DFT results

When K2HgF4 (space group I4/mmm) is calculated with HSE, the calculated least direct gap is 5.27 eV.